Simulation summary

* an As dangling bond (backed by one Al, one Ga and one In) near the interface of Al2O3 on As-terminated In0.5Ga0.5As(001), 1.0 Å into the In0.5Ga0.5As from interface 2, the lower As-terminated (001) face of In0.5Ga0.5As against Al2O3, total charge 0, reaction: As-H + HF → As-F + H2: HSE06 (remark: one path at one site in one model; an end point may not be fully relaxed; more than one step, with one saddle converged; the path dips below its start; not checked against measurements) forward activation energy 1.06 eV